* Sc transport along the (11-21)/[1-100] symmetric tilt grain boundary in hexagonal close-packed Ru: DFT (r2SCAN) (remark: this method missed its lab check) segregation energy from its most stable site in bulk Ru (negative if bound) -0.58 eV